Simulation summary

reaction Rh(CH2CHCHCH2)(Cp)* → Rh(CH2CHCHCH)(Cp)* + H* on Rh(111) precovered with 7.6 CO per nm², supercell area of 1.57 nm²
functional: harmonic transition-state theory on r2SCAN+rVV10//rev-vdW-DF2
remark: the same calculation in rev-vdW-DF2 missed its lab check on clean surfaces' barriers; only an estimate, as no saddle converged; the slab's lower magnetic state isn't used; may be too fast, as any rise to the separated fragments isn't counted
log10 of the reaction probability per collision from the gas (300 °C, if the layer doesn't block it): 0.0

HCOOH* dissociation into CHOH* + O* on the Ir(111) surface at an acac coverage of 1.9 nm⁻², 1.61 nm² cell, acac: acetylacetonate
functional: harmonic transition-state theory on optB88-vdW//rev-vdW-DF2
remark: the same calculation in rev-vdW-DF2 missed its lab check on clean surfaces' barriers; any barrier to entering the layer is left out
log10 of the reaction probability per collision from the gas (300 °C, if the layer doesn't block it): -6.2